InGaZnO₄ in the amorphous state, O atom (bonded to 1 In and 2 Ga; 2.76 Å from the defect) at an O vacancy holding two H (charge 0; as two H on metals; the missing O was bonded to 2 In and 1 Ga; nearest metals In at 2.0 Å, Ga at 2.0 Å, In at 2.9 Å, Ga at 3.6 Å and Ga at 3.9 Å)
functional: r2SCAN meta-GGA
remark: such values missed their lab check; a learned potential made the glass; includes a lasting rearrangement of the glass
NQCC C_Q for ¹⁷O: 4.87 MHz
quadrupole asymmetry parameter η: 0.34

4H-SiC (P6₃mc, no. 186), Y_C center, 4H, Y_C(k), q = +3, Y atom relaxed off-site, akin to an Y_i–vacancy complex
functional: PBEsol (partly with r²SCAN force constants) + T-matrix
remark: not checked against measurements; the defect's scattering is probably a little low; a weak resonance can come from the cell's size; from a small supercell, whose images affect the defect strongly; sensitive to a small gap between the defect's levels
ν_res for phonon scattering: 3.5 THz

hydroxylated α-Al₂O₃(0001) (15.3 bridging OH/nm²), ordered monolayer of the aminosilane C10H17NSi (O-H* + R-SiMe2(NMe2) → O-SiMe2R* + HNMe2, R = phenyl), molecules packed at 2.56 per nm², 2 to a cell
functional: optB88-vdW on rev-vdW-DF2 geometries
remark: not checked against measurements
per-molecule reaction energy ΔEr (from the uncoated surface and gaseous reactant, ΔEr < 0 favorable): -0.60 eV

Ni₂Si (Pnma, no. 62), Oᵢ diffusion, fastest direction: [010]
functional: r²SCAN+rVV10 + harmonic transition-state theory on rescaled r²SCAN geometries and vibrations
remark: not checked against measurements
common logarithm of the diffusion constant in m² s⁻¹ at 100 °C: -21.4
common logarithm of the diffusion constant in m² s⁻¹ at 400 °C: -14.9
common logarithm of the diffusion constant in m² s⁻¹ at 800 °C: -11.9
diffusion activation energy Q (from the slope of the Arrhenius plot at 400 °C): 1.07 eV
log10 D0 (D0 in m²/s, T = 400 °C): -6.9

thermal ALD of Mo on Mo(321) from MoO2I2, then B2H6, doses: 10 Pa for 2 s then 100 Pa for 10 s, with 5 s purges
functional: a mean-field microkinetic model on rev-vdW-DF2 (worse than guessing on published processes)
remark: this model missed its lab check; every site acts as a step edge in the model; saturation is unsure, as dense layers rebuild the surface; no growth of Mo, with solid B favoured; that may be false, as this functional puts deposition too far uphill; the precursor alone deposits more if its residues can form a compound
net GPC (Mo, 300 °C): 0.00 atoms/nm²

F-covered cubic TaN(100) at a coverage of 20.8 F atoms/nm², starting from the clean surface, cell area 0.77 nm²
functional: r²SCAN+rVV10
remark: a rebuilt layer, which a real surface needn't reach; from a provisional projection; r2SCAN+rVV10's magnetism here may be an artefact; the slab may be too thin; the starting surface has a lower form
initial mean ICOHP of the Ta–N back bonds that survive modification, for surface Ta that ends up lifted and bonded to 1 added F: -3.29 eV
mean ICOHP after surface treatment for the intact tantalum–nitrogen back bonds of a lifted surface Ta attached to 1 added F: -4.01 eV

tetragonal (P42/nmc) ZrO2 with Y on 6.25% of the cation sites and compensating vacancies on 1.56% of the O sites, stress-free, one quasi-random Zr30Y2O63 cell
functional: r²SCAN+rVV10
remark: not checked against measurements
polycrystalline bulk modulus in the Hill approximation: 193 GPa
Hill-averaged shear modulus: 78 GPa

amorphous indium-zinc oxide (1:3 In:Zn), In atom (bonded to 5 O; 3.04 Å from the defect) at interstitial H (charge +1; as a hydroxyl; nearest metals Zn at 2.3 Å, Zn at 2.4 Å, Zn at 2.5 Å, Zn at 2.6 Å and Zn at 2.7 Å)
functional: HSE06 on r²SCAN geometries
remark: such values missed their lab check, which had only other elements; a learned potential made the glass
quadrupole coupling constant C_Q of ¹¹⁵In: 109 MHz

gas-phase dissociative ionization e⁻ + VO(OMe)2 → V(OMe)2 + O⁺ + 2 e⁻
functional: B2GP-PLYP-D3(BJ)//ωB97X-D3(BJ)
remark: not checked against measurements
thermochemical onset at 0 K: 19.93 eV

amorphous indium gallium zinc oxide with an atomic ratio of In:Ga:Zn = 10:1:1, interstitial H (charge 0; as H on metal; nearest metals Zn at 1.8 Å, In at 2.4 Å, Ga at 2.7 Å, In at 3.0 Å and Ga at 3.1 Å)
functional: LAK on r²SCAN geometries
remark: not checked against measurements; a learned potential made the glass; this form is never the stable one in HSE06
rms EPR linewidth ΔB_rms (whole pattern, In, Ga and H hyperfine structure): 22.2 mT
residual In, Ga and H hyperfine-induced ESR width without the dominant nucleus (SD of the full spectrum about its centre): 12.5 mT
effective fraction of the ~180-atom cell over which the spin is delocalised (participation ratio): 0.028

AlN (P6₃mc, no. 186), Al vacancy at the threading screw (c-type) dislocation, b = [0001], line direction [0001], lowest-energy core found, one defect every 10.0 Å along the line
functional: HSE06 on r²SCAN geometries
remark: not checked against measurements
charge transition level ε(-2/-3) in the bulk, relative to the VBM: 2.93 eV

Cu adatom on free-standing monolayer black phosphorus
functional: rev-vdW-DF2
thermodynamically stable charge state with the Fermi level at mid-gap: 0.00 e

monoclinic HfO₂, F_O center, charge 0, spin 1/2, on the O site with 3 Hf at a mean 2.08 Å, about C1 symmetry, nucleus: O with 4 Hf at 2.12 to 2.28 Å, 2.13 Å from the atom with the most spin
functional: DD-PBE0 on HSE06 geometries
¹⁷O Fermi contact term: -4.03 MHz
¹⁷O anisotropic HFCC A_aniso (A∥ = A_iso + 2A_aniso): -7.11 MHz
oxygen-17 quadrupole coupling constant (QCC): 0.41 MHz
atomic spin population (Voronoi partitioning): 0.089 electrons

α-quartz SiO₂, Sn_Si–Oᵢ center, C1 geometry, q = 0
functional: HSE06 at r²SCAN's lattice
bond length r(O–O) in the defect center: 1.470 Å

2×1-reconstructed Si(001), otherwise H-terminated, reaction SiH3CH3(g) → SiH2CH3* + H* (dissociative adsorption) at the two atoms of one dimer (bare Ge and bare Ge), surface supercell of 2.36 nm²
functional: r²SCAN+rVV10
d(Si-Ge) of the new bond, product: 2.38 Å
d(H-Ge) of the new bond, product: 1.54 Å

gaseous ZnCl2(py)⁻, doublet, anion of: dichloro(pyridine)zinc
functional: ωB97X-D3(BJ)
distance between the central Zn atom and a coordinating Cl atom: 2.209 Å
Zn–N distance: 1.925 Å
Cl-Zn-Cl bond angle: 123 deg
∠Cl–Zn–N: 118 deg

2H-stacked WSe₂ (P63/mmc) in which rhenium substitutes for 4.17% of the tungsten atoms (impurity density 6.7×10²⁰ cm⁻³), bulk layered crystal, periodic array of neutral dopants, at the undoped r2SCAN+rVV10 lattice, site symmetry mm2, no spin-orbit coupling
functional: TASK on r²SCAN+rVV10 geometries
remark: not checked against measurements; another form is close in energy, and other methods may prefer it
calculated mean energy of the majority-spin Re d level in the gap (above the valence band edge): 0.94 eV
calculated bottom of the majority-spin Re d level in the gap (above the valence band edge): 0.73 eV
calculated top of the majority-spin Re d level in the gap (above the valence band edge): 1.03 eV
filling of the majority-spin Re d level in the gap: 100 %
share on Re of the majority-spin Re d level in the gap: 33 %

γ-TiCu
functional: r2SCAN meta-GGA
cell length a: 3.0995 Å
cell length c: 5.8723 Å
measured: a = 3.12, c = 5.9 Å (γ, B11)

OH-terminated m-ZrO₂(-111) (4.5 bridging OH nm⁻²), S atom (bonded to H and C, and to Zr of the surface; donating an H bond to O) of intact adsorbed EtSH, θ = 0.75 nm⁻²
functional: HSE06 ΔSCF on r²SCAN+rVV10 geometries
remark: its lab check passed, but had no case like this; at best metastable, as a reacted form is lower
S 2p3/2 core ionization energy (relative to the vacuum level of the surface with no adsorbate, calibrated using one experimental peak): 168.22 eV

SiH* + * → H* + Si* on Ir(211), with * a surface site
functional: harmonic transition-state theory on rev-vdW-DF2
remark: this method missed its lab check on barriers
log10 kf(200 °C) in s⁻¹: 10.7
log10 kf(300 °C) in s⁻¹: 11.1
log10 kf(400 °C) in s⁻¹: 11.4
common logarithm of the rate constant of the back reaction in s⁻¹ per site, at 300 °C and unit coverages: 7.6

RuAl (Pm-3m, no. 221), (3 3 -1) face, off-axis (110), non-reconstructed, step termination of second-lowest PBEsol energy at midpoint μ, min. coordination 7 at Ru, Al deficiency of 0.5 atoms/period after accounting for bulk and terraces
functional: LDA on rescaled PBEsol geometries
remark: not checked against measurements
workfunction: 5.00 eV

C guest atom in an interstitial hole of the asymmetric 70° (10 -6 -4 1)/(8 -6 -2 -9) grain boundary of A3 (hcp) Ru, stability rank 49 (of 94 sites, from the most stable down) by ML interatomic potential, 0.99 solute atoms per nm² of area
functional: RPBE
remark: not checked against measurements
energy change on moving the solute from its most stable site in bulk Ru to this site (negative if bound): -0.38 eV

C (Fd-3m), Te on C's site at the coherent twin boundary on (111), charge 0
functional: PBEsol on r²SCAN geometries
remark: not checked against measurements; a lower structure may be missing
ΔE_seg (site adjacent to the fault plane, nearest position, negative = segregation favored): -0.385 eV
E_seg at the most stable site near the fault, negative for binding: -0.539 eV

Si substituting for Ni at the Σ7 (321)[-111] symmetric tilt grain boundary in CsCl-type NiAl, lowest-energy site, one solute atom per 0.92 nm²
functional: r2SCAN meta-GGA
nearest Ni neighbor distance of the Si solute: 2.34 Å
nearest Al neighbor distance of the Si solute: 2.46 Å
Bader charge on the Si solute atom: -1.13 e
volume of the Voronoi polyhedron around the Si solute: 13.6 Å³

Si vacancy (V_Si) near the interface of a coherent Si₀.₇₅Ge₀.₂₅ film on Si(001), in Si₀.₇₅Ge₀.₂₅, 2.1 Å from interface 1, bonded to 4 Si atoms
functional: TASK
remark: one site in one model; a nearby site is lower; a lower state of another sort isn't counted; the same calculation in HSE06 missed its lab check
Fermi level position above the Si₀.₇₅Ge₀.₂₅ VBM where the stable charge state changes between 0 and -1: 0.43 eV

bond scission of adsorbed HCOO that gives HCO* and O* on rhodium (111)
functional: r²SCAN+rVV10//rev-vdW-DF2
remark: not checked against measurements; the slab's lower magnetic state isn't used
energy change of the surface reaction, each species adsorbed on its own: 0.28 eV

dissociation of adsorbed SiH₂ into SiH* and H* on Si-terminated Mo₃Si(110)
functional: optB88-vdW//rev-vdW-DF2
remark: the same calculation in rev-vdW-DF2 missed its lab check; the top lies below the separated reactants or products
activation energy from the adsorbed reactant: 0.21 eV

gaseous BF(OH2), name: aquafluoroboron
functional: PBE0-D3(BJ)//ωB97X-D3(BJ)
remark: not checked against measurements; the neutral has a lower form
vertical ionization potential: 10.21 eV
adiabatic ionization energy (AIE): 7.70 eV
adiabatic electron affinity EA_ad (anion fragments into a weakly bound complex): 2.51 eV

gaseous MoO(Me-amd)2, name: bis(N,N'-dimethylacetamidinato)oxomolybdenum
functional: ωB97M-V//ωB97X-D3(BJ)
remark: the ion is at best metastable
C 2p component of the MO hosting the attached electron after geometry relaxation of the anion: 38 %
N 2p component of the MO hosting the attached electron after geometry relaxation of the anion: 21 %
H 1s component of the MO hosting the attached electron after geometry relaxation of the anion: 10 %
Mo 4d component of the MO hosting the attached electron after geometry relaxation of the anion: 9 %
C 2s component of the MO hosting the attached electron after geometry relaxation of the anion: 4 %
fraction of the excess-electron orbital not spanned by the occupied free-atom shells at the anion equilibrium geometry: 13 %

hydrogen-terminated silicon (110) with one Si-H bond per top-layer atom, etch step (*Si)(*SiH)2SiF + HF(g) → (*Si)(*SiH)SiF2 + *SiH2 (HF breaking the Si-Si chain bond), in-plane cell area of 1.25 nm²
functional: RPBE//r²SCAN+rVV10
remark: not checked against measurements
energy change on adsorption of the intact reactant (negative if bound): -0.09 eV
energy change on forming the product from the separated reactants: 0.25 eV

the (102)[010] symmetric tilt grain boundary in θ-CuAl2
functional: r²SCAN + Landauer transport
remark: this method missed its lab check on pure metals' clean boundaries; may include another fault beside the boundary
resistance-area product: 0.815 fΩ m²
R̄: 45.8 %
area-normalized Landauer conductance: 0.5623 ×10¹⁵ S/m²

gas-phase reaction AlCl2(OEt) → AlCl2 + OEt
functional: a collision-limit estimate on PBE0-D3(BJ)
remark: not checked against measurements
upper bound on log10(k∞/s⁻¹) at 200 °C: -29.4
upper bound on log10(k∞/s⁻¹) at 300 °C: -20.9
upper bound on log10(k∞/s⁻¹) at 400 °C: -14.9